First-principles data

- Ir5Mg3B2 (space group P4/mbm, #127): r2SCAN intensity reflection coefficient at 450 nm 45 %, intensity reflection coefficient at 550 nm 40 %, intensity reflection coefficient at 633 nm 52 %, intensity reflection coefficient at 650 nm 53 %
- Sn4SrTe6 (space group P1, #1): r2SCAN+rVV10 shifted to the HSE06 gap n (λ = 589 nm, E at 31° to c) 2.43, index of refraction at 15° to the a-axis for a wavelength of 589 nm 4.38, principal refractive index at 589 nm (15° from b) 4.53
- U3MnK2O11 (space group R-3c, #167): r2SCAN+U absolute value of the nuclear quadrupole coupling constant of manganese 7.96 MHz, highest zero-field quadrupole resonance frequency of the Mn nuclei 2.39 MHz
- Al4PtNi3 (space group P4/mmm, #123): r2SCAN Ni–Al nearest-neighbor distance 2.49 Å, Pt–Al nearest-neighbor distance 2.65 Å
- ordered Cd0.6Zn0.4Te0.2Se0.8 (space group Imm2, #44): r2SCAN+rVV10 avg. Bader charge (Cd) 0.74 e, avg. Bader charge (Zn) 0.84 e, avg. Bader charge (Te) -0.62 e, avg. Bader charge (Se) -0.82 e
- C14H16N2O2S (space group P-1, #2): HSE06 theoretical band gap 3.8 eV
- Zn4PtZr5 (space group P4/mmm, #123): r2SCAN compression modulus 124 GPa
- MoCs2Br4Cl2 (space group C2/m, #12): r2SCAN+U+rVV10 TCW 5.0 K
- VAg3S4 (space group C2/c, #15): r2SCAN shifted to the HSE06 gap index of refraction at 4° to the a-axis for a wavelength of 589 nm 3.26, refractive index at 589 nm nearly normal to the ab plane 3.68, b-axis refractive index at 589 nm 4.01
- PdCs3H7 (space group P4/mbm, #127): r2SCAN+SOC VB spin splitting 0.00 meV, valence-band spin-splitting constant 0.00 eV Å, conduction-band spin splitting 0.00 meV, conduction band spin splitting parameter αc 0.00 eV Å
- GdRh3B (space group Pm-3m): r2SCAN shear modulus 89.3 GPa, tensile modulus 232 GPa, Poisson ratio (ν) 0.30, density 10.7 g/cm3, inverse volume compressibility 192 GPa, universal anisotropy index A^U 0.27
- NpCuTlS3 (space group Cmcm, #63): r2SCAN energy separation between the spin-up and spin-down valence band maxima 0.12 eV, absolute difference between majority- and minority-spin CBM energies 0.74 eV
- Al3Ir2NiSc3 (space group P-62m, #189): r2SCAN (remark: metallic, and in good metals electrons carry most of the heat) K/μ 4.40, longitudinal speed of sound 4.94 km s⁻¹, transverse sound velocity 2.06 km s⁻¹, average sound velocity 2.33 km s⁻¹, TD 273 K, theoretical minimum κL 0.78 W/(m·K)
- OsCsTeO6 (space group Imma, #74): HSE06 theoretical band gap 1.9 eV
- BiTe2 (space group C2/m): r2SCAN+rVV10 shifted to the HSE06 gap b-axis refractive index at 589 nm 4.07, n (λ = 589 nm, E at 18° to c) 5.58, index of refraction at 56° to the a-axis for a wavelength of 589 nm 5.45
- Ga4RhLaGe2 (space group P4/mmm, #123): r2SCAN avg. Bader vol. (La) 22.9 Å3, avg. Bader vol. (Rh) 20.4 Å3, avg. Bader vol. (Ga) 16.2 Å3, avg. Bader vol. (Ge) 21.9 Å3